| Crystal | Method | Remark | Thermochemical threshold energy at 0 K [eV] |
|---|---|---|---|
| the gas-phase ion-pair formation e⁻ + WCp2H2 → WCp2H⁺ + H⁻ + e⁻ | B2GP-PLYP-D3(BJ)//ωB97X-D3(BJ) | not checked against measurements | 8.61 |
| gas-phase dissociative ionization e⁻ + AsH2Ph → AsH2 + Ph⁺ + 2 e⁻ | CCSD(T)//ωB97X-D3(BJ) | not checked against measurements | 11.34 |
| gas-phase dissociative ionization e⁻ + Ta(NtBu)Cl → Ta(NtBu) + Cl⁺ + 2 e⁻ | B2GP-PLYP-D3(BJ)//ωB97X-D3(BJ) | not checked against measurements | 17.40 |
| gas-phase dissociative ionization e⁻ + NbO(OMe)2 → Nb(OMe)2 + O⁺ + 2 e⁻ | PBE0-D3(BJ)//ωB97X-D3(BJ) | not checked against measurements | 20.80 |